Calculated properties

VPO5 [P4/nmm], P4/n starting geometry by LDA (remark: doubtful: it includes the strain energy of another functional's geometry) -> energy relative to the P4/nmm structure 0.02 meV/atom
CuPt-ordered In2AsSb [R3m] by HSE06 (remark: doubtful: it includes the strain energy of another functional's geometry) -> energy relative to the P4/nmm structure -244.9 meV/atom
SnS [P4/nmm], started as Cmce by rev-vdW-DF2 -> energy relative to the P4/nmm structure -0.67 meV/atom
CuHfZr [I4mm] by optB86b-vdW (remark: doubtful: it includes the strain energy of another functional's geometry) -> energy relative to the P4/nmm structure -2.49 meV/atom